First-principles data

Compound; Space group; Theory; Remark; Alloy formation enthalpy from the Cm parent compounds Ge5Si4C3 and Sn5Si4C3 [meV per atom]
Sn4GeSi4C3; Cm; GGA-PBE; doubtful: the cell and its end members may not have kept one structure; -14.80